* ZrVF₆ in Fm-3m, No. 225: PBE density ρ 3.10 g/cc, decomposition energy (negative if stable) -27 meV per atom, cohesive energy per atom 5.62 eV atom⁻¹
* Co₃AsO₆ in R3, No. 146: r2SCAN+U density ρ 6.00 g/cc
* YbI₂ (ytterbium(II) iodide) in Pnma, No. 62: r2SCAN+rVV10 density ρ 6.79 g/cc, decomposition energy (negative if stable) 135 meV per atom, cohesive energy per atom 3.33 eV atom⁻¹; vs observed: YbI2 (hexagonal, P-3m1): density = 5.8 g/cm³
* Li₂ReO₃ in C2/m, No. 12: r²SCAN density ρ 7.86 g/cc, decomposition energy (negative if stable) 8 meV per atom
* LiOH·3H₂O in P1, No. 1: r2SCAN+D4 density ρ 1.58 g/cc, decomposition energy (negative if stable) 43 meV per atom
* Bi₈Te₉ in R-3m, No. 166: r2SCAN+rVV10 density ρ 7.88 g/cc, decomposition energy (negative if stable) 1 meV per atom, cohesive energy per atom 2.76 eV atom⁻¹, DOS(EF) 0.01 per eV per atom
* K₂BeSnTe₄ in I-42m, No. 121: r²SCAN density ρ 4.55 g/cc, decomposition energy (negative if stable) 29 meV per atom, cohesive energy per atom 2.95 eV atom⁻¹
* Ge2As4Te3 in P-3m1: r2SCAN+D4 density ρ 5.80 g/cc, decomposition energy (negative if stable) 59 meV per atom
* CrNi₃B₄ in Pmm2, No. 25: r²SCAN density ρ 7.05 g/cc, decomposition energy (negative if stable) 38 meV per atom, cohesive energy per atom 5.55 eV atom⁻¹, DOS(EF) 0.31 per eV per atom
* Sr₂FeRuO₆ in I4/mmm, No. 139: r²SCAN density ρ 5.88 g/cc, decomposition energy (negative if stable) 6 meV per atom
* LuInSe₂ in R-3m, No. 166: r2SCAN+rVV10 density ρ 6.91 g/cc, decomposition energy (negative if stable) 38 meV per atom, cohesive energy per atom 4.59 eV atom⁻¹
* CsInI3 in Pm-3m: r2SCAN+rVV10 density ρ 4.74 g/cc, decomposition energy (negative if stable) 25 meV per atom, cohesive energy per atom 2.64 eV atom⁻¹, DOS(EF) 0.22 per eV per atom